Task: estimate the LDA result for RbMgBO3 (space group P63/mmc).
Answer: effective mass of electrons 0.41 mₑ

Task: estimate the PBEsol result for trigonal V2NbN3 (space group P-3m1) (at the lattice parameters of Hf2NbN3).
Answer: mean NN distance 2.202 angstrom and mean V-site bond distance (CN = 6) 2.209 angstrom

Q: What does r2SCAN give for WO2 (space group Fm-3m)?
A: The density of electronic states g(E) within roughly 0.2 eV on either side of the Fermi level is 1.563 states/eV per atom and the ⟨v_F⟩ is 1.964 10⁵ m/s.

Task: estimate the PBEsol result for orthorhombic Fe4Mn (space group Fmmm).
Answer: E_form 0.03 eV/atom

Task: estimate the PBEsol result for tetragonal Mg2CdZnO4 (space group P4/mmm) (biaxially strained by +2% in the (110) plane).
Answer: strain along the (110) plane normal -1.410 %

Task: estimate the RPBE result for GeZrSi2O8 (space group I-4m2).
Answer: calculated bandgap 1.61 eV

Task: estimate the LDA result for wurtzite AlAs (space group P63mc).
Answer: low-frequency dielectric constant 11.5
In experiments on AlAs (F-43m), the static permittivity is 10.06 (300 K).

Task: estimate the LDA result for rhombohedral LiAlNCl (space group R3m).
Answer: calculated direct gap E_g,dir 4.273 eV

Q: What does PBE give for monoclinic Sc3YIn2N6 (space group C2/m)?
A: The effective mass of electrons is 0.31 mₑ.

Q: What does PBEsol give for rhombohedral Pb2Zn3S4Se (space group R3m)?
A: The effective mass of electrons is 0.84 mₑ.

Task: estimate the PBEsol result for tetragonal GeSiO4 (space group I41md) (ε_[110] = +1%, uniaxial).
Answer: mean lateral strain ε_lat -0.308 %

Q: What does rev-vdW-DF2 give for trigonal InB2N3 (space group P3m1)?
A: The E_form is -0.09 eV/atom.

Task: estimate the SevenNet-l3i5+D3(BJ) (machine-learned potential) result for rhombohedral Sc4YN5 (space group R-3m).
Answer: B_0 192 GPa

Task: estimate the PBEsol result for cubic RuAl2Co (space group Fm-3m).
Answer: cell volume per atom 12.3 Å^3/atom

Q: What does SevenNet-0 (machine-learned potential) give for monoclinic MgTiO3 (space group C2/c)?
A: The E_form is -2.94 eV/atom.
When MgTiO3 (geikielite, rhombohedral, R-3) is measured, the formation enthalpy is -1573 kJ/mol, or -3.2601 eV/atom (298 K).

Task: estimate the rev-vdW-DF2 result for orthorhombic In2Al2N3P (space group Pmm2) (at the lattice parameters of Ga2Al2N3P).
Answer: density of electronic states g(E) within roughly 0.2 eV on either side of the Fermi level 0.056 states/eV per atom

Task: estimate the HSEsol result for Sn4SSeTe2 (space group P2/m) (on the lattice of Pb4SSeTe2).
Answer: calculated bandgap 0.23 eV

Q: What does PBE give for cubic Nd6Ni13Al4 (space group Im-3m)?
A: The cell volume per atom is 16.7 Å^3/atom.

Q: What does AM05 give for cubic LiAl5S8 (space group F-43m)?
A: The E_form is -1.11 eV/atom.

Q: What does r2SCAN give for trigonal GeC (space group P3m1) (biaxially strained by -4.5% in the (0001) plane)?
A: The unit-cell parameter a is 3.081 angstrom, the lattice parameter c is 13.35 angstrom, the ρ is 6.402 g/cc, the mean NN distance is 1.913 angstrom, the distance from germanium to the closest atom in its first coordination shell is 1.913 angstrom and the largest Ge–ligand distance in the first coordination shell is 1.969 angstrom.

Q: What does PBE+D3(BJ) give for rhombohedral GeSiC2 (space group R3m) (under 3 GPa)?
A: The cell volume per atom is 11.6 Å^3/atom.

Q: What does PBEsol give for rock salt SnP (ε_[001] = +1.5%, uniaxial)?
A: The density of electronic states g(E) within roughly 0.2 eV on either side of the Fermi level is 0.312 states/eV per atom, the ⟨v_F⟩ is 14.16 10⁵ m/s, the strain energy is 2.082 meV per atom and the longitudinal stress in uniaxial tension (+) or compression (−) is 2.169 GPa.

Q: What does PBEsol give for orthorhombic Ta2P3 (space group Pnma)?
A: The ρ is 9.741 g/cc, the mean NN distance is 2.512 angstrom, the unit-cell parameter a is 9.567 angstrom, the b is 3.335 angstrom, the lattice parameter c is 9.721 angstrom and the mean first-shell distance ⟨R⟩ for the P site is 2.547 angstrom.

Q: What does PBEsol give for trigonal Zr4Al2CO (space group P-3m1)?
A: The density of electronic states g(E) within roughly 0.4 eV on either side of the Fermi level is 0.455 states/eV per atom.

Q: What does PET-OMat-S (machine-learned potential) give for orthorhombic TiTaNbN3 (space group Imm2) (strained +3.6% in shear between [010] and [100])?
A: The strain energy is 3.525 meV per atom and the shear stress component is 2.983 GPa.

Task: estimate the r2SCAN result for Mg2Cu (space group Fddd) (+1% uniaxial strain along [010]).
Answer: calculated bandgap 0.00 eV
In the lab, unstrained Mg2Cu (Fddd) shows a band gap of 0 eV (metallic, no gap).

Q: What does PBE give for scheelite HfGeO4 (-1.5% strain along [100], no Poisson relaxation)?
A: The strain energy is 3.338 meV per atom and the longitudinal stress in uniaxial tension (+) or compression (−) is -6.290 GPa.

Q: What does PBE give for orthorhombic CrVO4 (ε_[001] = -1%, uniaxial)?
A: The net magnetization is 0.50 Bohr magnetons per atom.

Q: What does LDA give for cubic PdCuAuGe (space group F-43m) (under 5 GPa)?
A: The density of electronic states g(E) within roughly 0.2 eV on either side of the Fermi level is 0.293 states/eV per atom and the ⟨v_F⟩ is 9.303 10⁵ m/s.

Task: estimate the HSE06 result for monoclinic TiSi2O6 (space group C2).
Answer: calculated bandgap 6.04 eV

Q: What does vdW-DF-cx give for orthorhombic W3MoS8 (space group Imm2) (ε_[100] = -1%, uniaxial) (remark: doubtful)?
A: The effective mass of electrons is 0.53 mₑ.

Q: What does MACE-MPA-0 (machine-learned potential) give for monoclinic In2AlGaO6 (space group Cm) (biaxially strained by +0.75% in the (001) plane)?
A: The cell volume per atom is 12.7 Å^3/atom.